Simulation summary

| Compound | Space group | Theory | Formation enthalpy [eV atom⁻¹] |
|---|---|---|---|
| Hg4BeSe5 | I-4 | PET-OMat-S (machine-learned potential) | -0.29 |
| AgCuSe (copper silver selenide) | P63/mmc | DFT (r2SCAN) | -0.07 |